Simulation summary

[r²SCAN+rVV10] TiBa3S5 (I4/mcm, #140): ratio of bulk to shear moduli (K/G) = 1.68, longitudinal acoustic velocity = 4.36 km s⁻¹, shear-wave speed cs = 2.51 km s⁻¹, Debye velocity = 2.79 km s⁻¹, characteristic Debye temperature Θ = 276 K, minimum lattice thermal conductivity = 0.58 W/mK
[r²SCAN+rVV10] InGeS3 (C2/m, #12): ratio of bulk to shear moduli (K/G) = 1.89, longitudinal acoustic velocity = 3.70 km s⁻¹, shear-wave speed cs = 2.06 km s⁻¹, Debye velocity = 2.30 km s⁻¹, characteristic Debye temperature Θ = 242 K, minimum lattice thermal conductivity = 0.54 W/mK
[DFT (r2SCAN)] In2Au9Sr3 (Immm, #71) (remark: metallic, and in good metals electrons carry most of the heat): ratio of bulk to shear moduli (K/G) = 5.13, longitudinal acoustic velocity = 2.90 km s⁻¹, shear-wave speed cs = 1.14 km s⁻¹, Debye velocity = 1.29 km s⁻¹, characteristic Debye temperature Θ = 136 K, minimum lattice thermal conductivity = 0.36 W/mK
[DFT (r2SCAN)] ordered Zr0.5Ti0.5Ga (P4/mmm, #123) (remark: metallic, and in good metals electrons carry most of the heat): ratio of bulk to shear moduli (K/G) = 1.61, longitudinal acoustic velocity = 5.54 km s⁻¹, shear-wave speed cs = 3.23 km s⁻¹, Debye velocity = 3.58 km s⁻¹, characteristic Debye temperature Θ = 413 K, minimum lattice thermal conductivity = 1.0 W/mK
[DFT (r2SCAN)] SnCa4S5 (I4/mmm, #139): ratio of bulk to shear moduli (K/G) = 1.56, longitudinal acoustic velocity = 6.01 km s⁻¹, shear-wave speed cs = 3.53 km s⁻¹, Debye velocity = 3.92 km s⁻¹, characteristic Debye temperature Θ = 407 K, minimum lattice thermal conductivity = 0.89 W/mK
[DFT (r2SCAN)] BiCaO2F (P21/m, #11): ratio of bulk to shear moduli (K/G) = 2.25, longitudinal acoustic velocity = 3.69 km s⁻¹, shear-wave speed cs = 1.95 km s⁻¹, Debye velocity = 2.18 km s⁻¹, characteristic Debye temperature Θ = 253 K, minimum lattice thermal conductivity = 0.64 W/mK
[r²SCAN+rVV10] ordered CuGa0.5Al0.5Te2 (I-42m, #121): ratio of bulk to shear moduli (K/G) = 2.15, longitudinal acoustic velocity = 4.10 km s⁻¹, shear-wave speed cs = 2.20 km s⁻¹, Debye velocity = 2.45 km s⁻¹, characteristic Debye temperature Θ = 244 K, minimum lattice thermal conductivity = 0.53 W/mK
[DFT (r2SCAN)] AgCuPd (Cmcm, #63) (remark: metallic, and in good metals electrons carry most of the heat): ratio of bulk to shear moduli (K/G) = 3.29, longitudinal acoustic velocity = 4.36 km s⁻¹, shear-wave speed cs = 2.03 km s⁻¹, Debye velocity = 2.28 km s⁻¹, characteristic Debye temperature Θ = 278 K, minimum lattice thermal conductivity = 0.78 W/mK
[DFT (r2SCAN)] Nd2W3O12 (C2/c): ratio of bulk to shear moduli (K/G) = 2.00, longitudinal acoustic velocity = 4.12 km s⁻¹, shear-wave speed cs = 2.26 km s⁻¹, Debye velocity = 2.52 km s⁻¹, characteristic Debye temperature Θ = 307 K, minimum lattice thermal conductivity = 0.81 W/mK
[DFT (r2SCAN)] BaCaMg2 (P4/mmm) (remark: metallic, and in good metals electrons carry most of the heat): ratio of bulk to shear moduli (K/G) = 1.63, longitudinal acoustic velocity = 3.79 km s⁻¹, shear-wave speed cs = 2.20 km s⁻¹, Debye velocity = 2.44 km s⁻¹, characteristic Debye temperature Θ = 220 K, minimum lattice thermal conductivity = 0.42 W/mK
[r²SCAN+rVV10] Cd5TeS4 (I-4m2): ratio of bulk to shear moduli (K/G) = 3.86, longitudinal acoustic velocity = 3.92 km s⁻¹, shear-wave speed cs = 1.72 km s⁻¹, Debye velocity = 1.94 km s⁻¹, characteristic Debye temperature Θ = 193 K, minimum lattice thermal conductivity = 0.46 W/mK
[DFT (r2SCAN)] Al7Au2Y3 (Cmmm, #65) (remark: metallic, and in good metals electrons carry most of the heat): ratio of bulk to shear moduli (K/G) = 1.54, longitudinal acoustic velocity = 5.39 km s⁻¹, shear-wave speed cs = 3.18 km s⁻¹, Debye velocity = 3.52 km s⁻¹, characteristic Debye temperature Θ = 385 K, minimum lattice thermal conductivity = 0.88 W/mK
[DFT (r2SCAN)] Nd4Ga2O9 (P21/c): ratio of bulk to shear moduli (K/G) = 2.33, longitudinal acoustic velocity = 5.66 km s⁻¹, shear-wave speed cs = 2.96 km s⁻¹, Debye velocity = 3.31 km s⁻¹, characteristic Debye temperature Θ = 395 K, minimum lattice thermal conductivity = 1.0 W/mK
[r²SCAN+U] Ba3Fe2ZrO8 (P-3m1): ratio of bulk to shear moduli (K/G) = 2.10, longitudinal acoustic velocity = 5.47 km s⁻¹, shear-wave speed cs = 2.95 km s⁻¹, Debye velocity = 3.29 km s⁻¹, characteristic Debye temperature Θ = 389 K, minimum lattice thermal conductivity = 1.0 W/mK
[DFT (r2SCAN)] In3Pt2TiY2 (Amm2, #38) (remark: metallic, and in good metals electrons carry most of the heat): ratio of bulk to shear moduli (K/G) = 2.29, longitudinal acoustic velocity = 4.08 km s⁻¹, shear-wave speed cs = 2.15 km s⁻¹, Debye velocity = 2.40 km s⁻¹, characteristic Debye temperature Θ = 257 K, minimum lattice thermal conductivity = 0.60 W/mK
[DFT (r2SCAN)] Pd4Zn2GaGe (P4/mmm) (remark: metallic, and in good metals electrons carry most of the heat): ratio of bulk to shear moduli (K/G) = 4.94, longitudinal acoustic velocity = 4.43 km s⁻¹, shear-wave speed cs = 1.77 km s⁻¹, Debye velocity = 2.00 km s⁻¹, characteristic Debye temperature Θ = 245 K, minimum lattice thermal conductivity = 0.75 W/mK